Computed values

Al6AuCuLa6Si4 (P-62m), under biaxial strain of +4.5% in the (0001) plane, other dimensions fixed / optPBE-vdW / DOS near EF (about ±0.4 eV) 0.500 states/eV per atom
CaNiO (P42/mmc), on the lattice of CaNiN / DFT-r2SCAN / Hill-averaged shear modulus GH 51.63 GPa / VRH-averaged elastic modulus E 133.4 GPa / C11 322.4 GPa / C12 60.87 GPa / C33 127.0 GPa / C44 34.35 GPa
6H-ZnS (P63mc), -2% biaxial strain in the (10-10) plane / DFT-HSE06 / lattice constant c 18.42 Å / crystal density 4.159 g/cm³ / average nearest-neighbor distance ⟨dNN⟩ 2.325 Å / smallest first-neighbour distance of sulfur 2.323 Å / d_max from S to its first coordination shell 2.340 Å / strain along the (10-10) plane normal 1.676 %; vs experiment: unstrained ZnS (6H, P63mc): a = 3.82, c = 18.71 Å, density 4.099 g/cm³
ScIn3AlN5 (R3m) / DFT-r2SCAN / θD^el 437.9 K
C8H26Al2N4 (P-1), at 4.5 GPa / DFT (LDA) / computed Eg 3.6 eV
cobalt magnesium aluminum silicide Co6Mg3Al2Si (Immm) / PET-OMat-S (machine-learned potential) / atomic volume 12 Å^3/atom
CMo2N3Ta2 (P3m1), uniaxial strain ε = -0.5% along [0001] / PET-MAD-S 1.6 (machine-learned potential) / atomic volume 11 Å^3/atom
Cu-Rh-Ni-Al compound Cu4Rh2NiAl7 (C2/m) / DFT-r2SCAN / atomic volume 13 Å^3/atom
cobalt gallium germanide Co4Ga3Ge (R-3m) / DFT-PBEsol (remark: without LO-TO splitting) / maximum zone-center phonon frequency (no LO-TO splitting) 242 1/cm
titanium tantalum zinc carbide Ti3TaZn2C2 (P3m1) / PET-MAD-S 1.6 (machine-learned potential) / E_f -0.6 eV/atom
Sb2Sc4SeSn (I-42m) / DFT-PBEsol / computed Eg^dir 0.548 eV
CuNNpO (P4/nmm) / DFT-PBEsol / crystal density 12.02 g/cm³ / average nearest-neighbor distance ⟨dNN⟩ 2.215 Å / length of lattice vector a 3.449 Å / lattice constant c 7.677 Å / mean distance d_avg of the 4 nearest atoms from the N site 2.195 Å
ruthenium nickel silicide RuNi7Si8 (Cm) / PET-OMat-S (machine-learned potential) / E_f -0.5 eV/atom
tetragonal BMo2 (I4/mcm), uniaxial strain ε = +1% along [001] / vdW-DF3-opt1 / DOS near EF (about ±0.2 eV) 0.703 states/eV per atom
hexagonal close-packed Ar, P = 4 GPa / MS1 / harmonic average of the effective mass of holes over crystal directions 1.961 m₀
MgCu2SiSSe3 (Cm) / MS2 / harmonic average of the effective mass of holes over crystal directions 0.540 m₀
P2Se3 (P-3m1) / MACE-MPA-0+D3(BJ) (machine-learned potential) / C44 16.61 GPa / isotropic Poisson ratio (VRH) 0.316
Sc-Ru-Ir-In compound Sc3RuIr2In3 (P-62m) / LAK (remark: doubtful) / DOS near EF (about ±0.2 eV) 0.794 states/eV per atom
YGeTaO6 (P312) / SevenNet-l3i5 (machine-learned potential) / energy relative to the ordered P-31c structure 1.734 meV per atom
Cr2O7P2 (C2/m) / DFT-r2SCAN / maximum local spin moment 3.740 μB
strontium cobalt indium oxide Sr2CoIn2O6 (C2/m) / DFT-r2SCAN / atomic volume 15 Å^3/atom
Fe2PtNi5 (Cmmm), +1% biaxial strain in the (001) plane / DFT-PBEsol / atomic volume 11 Å^3/atom
Zr-Pd-Pt compound ZrPd7Pt (Imm2) / DFT-r2SCAN / atomic volume 15 Å^3/atom
rubidium cadmium arsenide Rb4CdAs2 (R-3m) / DFT-HSE06 / CBM effective mass 0.25 m₀